Simulation summary

KCu₅S₃ [Cmcm, no. 63], element: Cu, temperature: 600, vacancies: 0; PET-MAD corrected by r2SCAN, by classical dynamics; base-10 logarithm of the copper ion conductivity (or its upper limit) in the pristine crystal at 600 K from molecular dynamics using a DFT-corrected interatomic potential 0.18 S/cm; activation energy for Cu diffusion in the perfect crystal from MD with a DFT-corrected potential 0.18 eV